| Formula | Case | Theory | Remark | Defect level (+1/-1) above EV of a-Al₂O₃ [eV] |
|---|---|---|---|---|
| interstitial-type H defect near the boundary of non-crystalline Al₂O₃ on non-crystalline SiO₂ | distance to interface 1 = 5.1 Å, in a-SiO₂, CN(O) = 1 at q = +1, CN(Si) = 1 at q = -1 | TASK | one site in one model; its depth differs with its charge; the same calculation in HSE06 missed its lab check | 2.65 |